With r2SCAN+rVV10, we obtain for an m-HfO2 (111) slab in vacuum (P21/c, 8 cation layers) (exchange of one O for 2 F on both faces, 4 per face per 49 Å² cell) (remark: not checked against measurements) a surface energy (mean of both faces, relative to the crystal and free HF and H2O at 0 K) of -0.73 J/m², an energy relative to the bulk monoclinic (P21/c) phase and free HF and H2O at 0 K of -138.1 meV per cation, an energy change from the bare film (per O replaced by 2 F, taking up HF and giving off H2O, negative if favorable) of -1.865 eV, a magnitude of the difference between its faces' vacuum levels of 0.00 eV and a change in ionisation energy from the bare film (from the bulk band edge, mean of both faces) of 2.56 eV.